ZrPtIn (F-43m, #216) was studied in r2SCAN meta-GGA, where its formation energy per atom equals -0.86 eV atom⁻¹.